First-principles data

BeSiP2 (R32, rhombohedral) by hybrid DFT (HSE06) => net magnetization 0.00 μ_B/atom
RhPt6Ge (Fm-3m, cubic) by DFT (r2SCAN) => net magnetization 0.00 μ_B/atom
W5Re2O22 (C2) by r²SCAN+U+rVV10 => net magnetization 0.00 μ_B/atom
K2ZnZrSe4 (Fddd, orthorhombic) by r²SCAN+rVV10 => net magnetization 0.00 μ_B/atom